DFT results

SrO (strontium oxide) (P63mc) was studied in r2SCAN, where its density equals 3.962 g/cc, its mean distance to the closest neighbouring atom equals 2.410 Å, its a-axis lattice constant equals 4.002 Å, its unit-cell edge length c equals 12.52 Å and its mean first-shell distance at the Sr site equals 2.575 Å. Measurements on SrO (rock-salt, Fm-3m) find a density of 5.1 g/cm³. Within LDA+SOC, HfPtSe3Te (P3m1) is found to have a near-Fermi-level density of states (DOS, window half-width ≈ 0.2 eV) of 0.238 states/eV per atom.